Calculated properties

bare Ru(0001), reaction Hf(NMe2)4 → C8H23HfN4* + H* (by C-H scission; Hf(NMe2)4 = tetrakis(dimethylamido)hafnium) at a full inhibitor layer of (dimethylamino)dimethyl(octyl)silane (bound by SiMe2(nOct)(NMe2) → SiC12H28N* + ½ H2; 1.9 per nm²), less one molecule per cell,, 1.57 nm² cell, gas at 10 Pa / transition-state theory on r²SCAN+rVV10 (remark: not checked against measurements; an unconfirmed saddle; assumes that the H is carried off; the inhibitors move aside, over an unknown barrier; the reference layer relaxed to a lower form; with estimated vibrations) / log10 of the net turnover frequency in s⁻¹ at 150 °C, neglecting competing reactions: 1.0 / log10 of the net turnover frequency in s⁻¹ at 250 °C, neglecting competing reactions: -0.4 / log10 of the net turnover frequency in s⁻¹ at 350 °C, neglecting competing reactions: -1.4
clean NiSi(010) facet (space group No. 62 in the Pnma setting, shortest lattice vector b), reaction MoO2Cl2 → MoOCl2* + O* at a full inhibitor layer of aniline (bound by aniline → C6H6N* + H*; 2.7 per nm²), less one molecule per cell,, A = 1.13 nm², P = 10 Pa / transition-state theory on rev-vdW-DF2//r²SCAN+rVV10 (remark: not checked against measurements; the product can fall back, so it assumes a further step that takes 1 s; the slab has a lower form; with estimated vibrations) / log10 of the net turnover frequency in s⁻¹ at 250 °C, neglecting competing reactions: -4.6 / log10 of the net turnover frequency in s⁻¹ at 400 °C, neglecting competing reactions: -3.6 / log10 of the net turnover frequency in s⁻¹ at 550 °C, neglecting competing reactions: -3.4
model ruthenium native oxide, disordered RuO$_{2}$ on Ru(0001), OH density 3.8 per nm², reaction Ru(tmm)(CO)3 → Ru(tmm)(CO)2* + CO (Ru(tmm)(CO)3 = tricarbonyl(trimethylenemethane)ruthenium) at a full inhibitor layer of pyridine (bound by pyridine → pyridine*; 1.9 per nm²), A = 1.57 nm², P = 10 Pa / transition-state theory on rev-vdW-DF2//r²SCAN+rVV10 (remark: not checked against measurements; from a constrained structure, not a true saddle; its electronic state is in doubt; one patch of a glass that a learned potential made; the reference layer relaxed to a lower form; the true top may be higher; with estimated vibrations) / log10 of the net turnover frequency in s⁻¹ at 150 °C, neglecting competing reactions: -10.8 / log10 of the net turnover frequency in s⁻¹ at 250 °C, neglecting competing reactions: -8.9 / log10 of the net turnover frequency in s⁻¹ at 350 °C, neglecting competing reactions: -7.6
native cobalt oxide, modelled as wurtzite CoO(0001) with 5.7 bridging OH/nm², reaction [C4H9S]* + Ru(tmm)(CO)3 → [C4H9S]Ru(tmm)(CO)2* + CO (Ru(tmm)(CO)3 = tricarbonyl(trimethylenemethane)ruthenium) at a full inhibitor layer of butanethiol (bound by BuSH + OH* → C4H9S* + H2O; 5.7 per nm²), A = 1.40 nm², P = 10 Pa / transition-state theory on HSE06-D3(BJ)//r²SCAN+rVV10 (remark: not checked against measurements; from a constrained structure, not a true saddle; the final products' energy is unknown; with estimated vibrations) / log10 of the net turnover frequency in s⁻¹ at 150 °C, neglecting competing reactions: -74.4 / log10 of the net turnover frequency in s⁻¹ at 250 °C, neglecting competing reactions: -60.3 / log10 of the net turnover frequency in s⁻¹ at 350 °C, neglecting competing reactions: -50.7